compound & symmetry & case & method & remark & ionisation energy [eV] \\
\hline
Mg2MnCl6 & - & sheet & TASK & - & 7.35 \\
AgLuCs$_2$F$_6$(110) & Fm$\bar{3}$m, no. 225 & t$_{film}$ = 12.9 Å & WC & - & 5.79 \\
Pd$_2$ZrBaSb$_2$(11$\bar{2}$0) & P$\bar{3}$m1, no. 164 & t$_{film}$ = 9.1 Å & HSE06 & - & 3.67 \\
Ga$_2$Te$_5$(101) & I4/m, no. 87 & t$_{film}$ = 5.1 Å & N12-SX & - & 5.54 \\
ZrI2 & - & sheet & sX-LDA & - & 4.42 \\
RhLiRbF$_6$(11$\bar{2}$0) & P312, no. 149 & t$_{film}$ = 7.9 Å & r2SCAN+rVV10 & - & 7.04 \\
MgCu2Se2 & - & (11-20) film, about 8 Å thick (on the ordered crystal's own axes), with S for the outermost Se & HSE06 & - & 5.41 \\
FeSeS(010) & P2$_1$/c, no. 14 & t$_{film}$ = 8.3 Å & PBEsol & - & 4.70 \\
BaSbO$_2$Cl(100) & Cmcm, no. 63 & t$_{film}$ = 5.8 Å & HSE06 & - & 6.67 \\
LaLi$_3$As$_2$(10$\bar{1}$0) & P$\bar{3}$m1, no. 164 & t$_{film}$ = 7.5 Å & r2SCAN & - & 3.85 \\
CoTeI & - & V$_{\mathrm{Co}}^{0}$ defect in a sheet, periodic cell with 36 atoms & HISS & doubtful: the cells may be in different spin or electronic states, so their differences needn't come from the stated change & 5.56 \\
BiCa$_4$Te$_2$Br(100) & I4/mmm, no. 139 & t$_{film}$ = 6.3 Å & GAM & - & 4.20 \\
YFrO$_2$(11$\bar{2}$0) & P6$_3$/mmc, no. 194 & t$_{film}$ = 7.1 Å & r2SCAN & - & 3.09 \\
SnCu$_2$SSe$_2$(110) & Cmc2$_1$, no. 36 & t$_{film}$ = 11.8 Å & PBEsol & - & 5.05 \\
Cs2NiH4 & I4/mmm & (100) surface, 12.2 Å film & PBEsol & - & 3.03 \\
In$_2$GaAlSe$_6$ (001) surface & C2/c & 7.9 Å film & PBEsol & - & 5.65 \\